First-principles data

rigid-ion Morse (force field) predicts that manganous oxide [I-4m2] (+1.5% biaxial strain in the (001) plane, other dimensions held) has an average in-plane normal stress (+ tensile, − compressive) of 2.915 GPa. rev-vdW-DF2 predicts that Pd1 S1 Se1 [Pca2_1] (+0.8% biaxial strain in the (001) plane) has an average in-plane normal stress (+ tensile, − compressive) of 0.157 GPa. DFT-PBEsol predicts that Ge3 N8 Si2 Sn1 [Pm] (+1.6% biaxial strain in the (001) plane) has an average in-plane normal stress (+ tensile, − compressive) of 4.377 GPa. DFT-PBE predicts that Sc3Ga2N5 [I4/mmm] (-2.4% biaxial strain in the (001) plane) has an average in-plane normal stress (+ tensile, − compressive) of -9.879 GPa. DFT (LDA) gives Fe2PtNi [Pmmm] (+3% biaxial strain in the (001) plane) (remark: doubtful) an average in-plane normal stress (+ tensile, − compressive) of 12.97 GPa. DFT-PBEsol gives Ga1 In1 O6 Sc2 [R3] (-3.6% biaxial strain in the (0001) plane, other dimensions held) an average in-plane normal stress (+ tensile, − compressive) of -19.99 GPa. DFT-PBEsol predicts that Li2 Mo1 O4 Zr1 [P-6m2] (+3% biaxial strain in the (0001) plane) (remark: doubtful) has an average in-plane normal stress (+ tensile, − compressive) of 9.570 GPa. DFT (LDA) predicts that Bi1 In2 Sb1 [P4mm] (+1.2% biaxial strain in the (110) plane) has an average in-plane normal stress (+ tensile, − compressive) of 0.714 GPa. DFT-PBE gives Sn4Se3S [Pm-3m] (+3.6% biaxial strain in the (111) plane, other dimensions held) an average in-plane normal stress (+ tensile, − compressive) of 3.413 GPa. DFT-PBEsol gives NaSbO2 [P4mm] (+2% biaxial strain in the (110) plane) (remark: doubtful) an average in-plane normal stress (+ tensile, − compressive) of 2.337 GPa. DFT-PBEsol predicts that Ge2 N4 Si1 [Pm] (+2% biaxial strain in the (001) plane) has an average in-plane normal stress (+ tensile, − compressive) of 7.206 GPa. DFT-PBE gives Fe1 Ni2 Pt3 [Pmmm] (+1% biaxial strain in the (001) plane) an average in-plane normal stress (+ tensile, − compressive) of 3.720 GPa.